Simulation summary

- tantalum nitride (P-6m2), Re_i migration: r²SCAN QB(Re, TS) from Bader charge analysis -0.53 e, Re magnetic moment at the saddle point 0.17 μ_B, transition-state relaxation volume 28.4 Å^3, shortest Re–N separation in the transition-state geometry 1.95 angstrom, shortest Re–Ta separation in the transition-state geometry 2.28 angstrom
- diffusion of the interstitial H along the coincidence interface of C54 TiSi2(001) with bcc Ta(110), matched at 6:15 surface cells, rotated by 10.7°, Ta strained by 1.6% and 0.2%, with a the shortest axis and c the longest: PBEsol (remark: the same calculation in r2SCAN missed its lab check; an idealized interface) segregation energy relative to the same defect in bulk TiSi2 (negative = favourable) -0.89 eV
- gaseous IrS, name: iridium monosulfide: G0W0@ωB97X-D3(BJ)//ωB97X-D3(BJ) (remark: not checked against measurements) EB of occupied level 7 (numbered from the HOMO, degenerate levels grouped) 10.9 eV, EB of occupied level 8 (numbered from the HOMO, degenerate levels grouped) 12.2 eV, EB of occupied level 9 (numbered from the HOMO, degenerate levels grouped) 12.4 eV, EB of occupied level 10 (numbered from the HOMO, degenerate levels grouped) 13.0 eV, EB of occupied level 11 (numbered from the HOMO, degenerate levels grouped) 20.7 eV, EB of occupied level 12 (numbered from the HOMO, degenerate levels grouped) 21.8 eV
- zirconium trialuminide (Pm-3m), aluminum-site vacancy next to an interstitial nitrogen atom (V_Al–N_i): RPBE + defect scattering theory (remark: not checked against measurements) Δρ0/c in the dilute limit 12.1 μΩ cm per at.%
- trimolybdenum silicide (Pm-3n), niobium diffusing by the vacancy mechanism, on Mo's site, paired with a vacancy of Mo, rich limits set by the pure elements or spontaneous vacancies, ignoring other compounds: PBEsol on r2SCAN geometries (remark: the same calculation in r2SCAN missed its lab check; diffusion in real samples may be far faster) Mo-rich activation energy for diffusion via equilibrium vacancies 5.55 eV, Si-rich activation energy for diffusion via equilibrium vacancies 5.06 eV
- As dangling bond (backed by two Ga and one Al) with O in place of the As near the interface of Al2O3 on As-terminated GaAs(001), 1.0 Å into the GaAs from interface 2, the lower As-terminated (001) face of GaAs against Al2O3: HSE06 (remark: one site in one model; shallow levels aren't counted) stable charge from the valence band maximum to the conduction band minimum of GaAs 0.00 e
- gaseous CrCp(NH2), name: amido(cyclopentadienyl)chromium: ωB97X-D3(BJ) Hirshfeld charge on Cr 0.44 e, Hirshfeld partial charge on the cyclopentadienyl (Cp) ligand -0.19 e, Hirshfeld charge on the NH2 ligand -0.26 e, Hirshfeld ρs(Cr) 3.78, cyclopentadienyl ligand spin population from Hirshfeld analysis 0.19, Hirshfeld Nα − Nβ for the amido ligand 0.02
- boron nitride (F-43m), cobalt at the boron position (Co_B), net spin 2 μB at charge 0 and 3 μB at charge -1: r²SCAN (remark: from an extrapolated curve; such barriers missed their lab check, and real ones can be far lower) classical barrier for hole capture at charge state -1 (configuration-coordinate diagram) 1.35 eV
- alpha-cristobalite SiO2 (101) surface bearing 4.9 F per square nanometre, etch step (*O)2SiF2 + F(g) → (*O)SiF3 + *O• (F• breaking the Si-O back bond, from the Si side; once the site has reacted with 1 HF), 1.63 nm² cell: r2SCAN+rVV10 interatomic Si-F distance in the activated complex (bond made by the reaction) 2.19 angstrom, interatomic Si-O distance in the activated complex (bond cleaved by the reaction) 1.64 angstrom, lower bound on the magnitude of the transition-state imaginary frequency 136 cm-1
- SiHCl3* scission to SiCl3* + H* over Ni-terminated δ-phase Ni2Si (100) (lattice axes b < a < c) carrying 2.9 preadsorbed PF3 per nm², 1.05 nm² cell: harmonic transition-state theory on optB88-vdW//rev-vdW-DF2 (remark: the same calculation in rev-vdW-DF2 missed its lab check on clean surfaces' barriers; the layer rearranges into a higher form than its reference, and a lower one may exist) log10 of the reverse rate constant in s⁻¹ at 300 °C, per site at unit coverages 8.6, log10 of the unblocked reaction probability per gas-surface encounter at 300 °C (no blocking by the layer) 0.0
- c-silicon, substitutional indium impurity next to a substitutional gold impurity (In_Si–Au_Si), in its lowest form at each charge: r²SCAN (remark: the spin is unsure) V_rel (q = 0) 14.2 Å^3, rate of change of formation energy with (001) in-plane biaxial tensile strain at charge 0 -109 meV/%, strain derivative of the defect formation energy for uniaxial stress along [110] (tensile strain positive), charge state 0, minimum over defect orientations -89 meV/%, strain derivative of the defect formation energy for uniaxial stress along [110] (tensile strain positive), charge state 0, maximum over defect orientations -13 meV/%
- C_O with added F near the a-Al2O3/a-InGaZnO4 interface, 1.2 Å into the amorphous InGaZnO4 from interface 1: HSE06 (remark: one site in one model; the defect moves or rebonds away from this site; its depth differs with its charge) Hirshfeld spin population of the most spin-polarized atom, C, charge state +2 0.36 μ_B